crystal, space group, case, functional, remark, result
4H-SiC, P6_3mc, "Ge_Si-F_C pair, 4H polytype, charge 0, spin 1/2, on the hexagonal site of Si and the quasi-cubic site of C, about C1 symmetry, nucleus: Si with 4 C at 1.86 to 1.89 Å, 3.33 Å from the atom with the most spin", hybrid DFT (HSE06), -, net spin on the atom (in its Voronoi cell) 0.020 electrons; net s spin on the atom (in its PAW sphere) 0.005 electrons; net p spin on the atom (in its PAW sphere) 0.010 electrons
monoclinic HfO2, P2_1/c, "C_O-Ba_Hf pair, charge +1, spin 1/2, on the O site with 3 Hf at a mean 2.08 Å, about C1 symmetry, nucleus: C with 2 O at 1.40 to 1.42 Å and 2 Hf at 2.37 to 2.46 Å, part of the defect and with the most spin", r2SCAN on HSE06 geometries, this charge is never the stable one, net spin on the atom (in its Voronoi cell) 0.623 electrons
Si-I, -, "point defect Co_i, charge 0, spin 1/2, about D3d symmetry, nucleus: Si with 4 Si at 2.36 to 2.37 Å, 3.52 Å from the atom with the most spin, mean of 2 alike", hybrid DFT (HSE06), not HSE06's ground state, net spin on the atom (in its Voronoi cell) 0.002 electrons; net s spin on the atom (in its PAW sphere) 0.001 electrons
α-Al2O3, -, "La_Al-C_O pair, charge -1, spin 1/2, about C1 symmetry, nucleus: La with 7 O at 2.15 to 3.03 Å and 1 C at 2.32 Å, part of the defect, 2.32 Å from the atom with the most spin", PBEsol on HSE06 geometries, -, net spin on the atom (in its Voronoi cell) 0.102 electrons
ordered Hf0.5Zr0.5O2, Pc, "Y_Hf-W_Hf pair, polar orthorhombic phase, Hf and Zr in alternate (001) planes, charge -1, spin 1, about C1 symmetry, nucleus: W with 7 O at 2.03 to 2.29 Å, part of the defect and with the most spin", DD-PBE0 on HSE06 geometries, -, net spin on the atom (in its Voronoi cell) 1.501 electrons
monoclinic ZrO2, -, "point defect Ga_Zr, charge 0, spin 1/2, about C1 symmetry, nucleus: O with 3 Zr at 2.05 to 2.20 Å, 2.73 Å from the atom with the most spin", r2SCAN on HSE06 geometries, "a lower, rearranged state exists", net spin on the atom (in its Voronoi cell) 0.064 electrons
zinc-blende GaP, F-43m, "point defect Mn_Ga, charge 0, spin 2, about C3v symmetry, nucleus: P with 3 Ga at 2.35 to 2.37 Å and 1 Mn at 2.42 Å, 2.42 Å from the atom with the most spin", PBEsol on HSE06 geometries, -, net spin on the atom (in its Voronoi cell) -0.067 electrons